Computed values

Formula; Space group; Functional; N(E) within ~0.4 eV of EF [states/eV per atom]
NbRh₅Si; P4/mmm; hybrid DFT (HSE06); 0.504